Simulation summary

Task: estimate the GGA-PBEsol result for NaORb in P4/nmm.
Answer: unit cell dimension a 4.573 Å, unit-cell parameter c 6.404 Å, density ρ 3.086 g cm⁻³, average distance from each atom to its closest neighbor 2.336 Å, minimum distance from Na to its nearest neighbors 2.127 Å and distance from Na to its farthest first-shell neighbor 2.127 Å

Q: What does PBE+D3 give for Na3As-type Li₃P ((0001) plane strained biaxially by +3%, remaining dimensions unchanged)?
A: The E_strained − E_unstrained is 9.836 meV/atom and the average in-plane normal stress (+ tensile, − compressive) is 3.528 GPa.

Task: estimate the r2SCAN meta-GGA result for RbH2PO3Te in Cm (on the lattice of KH2PO3Te) (remark: doubtful).
Answer: directionally averaged hole effective mass (harmonic mean) 1.433 m_e

Q: What does GGA-PBE give for tetragonal K2SnBr6 in P4/mnc (-2.4% biaxial strain in the (001) plane)?
A: The V/N is 34.6 Å^3/atom.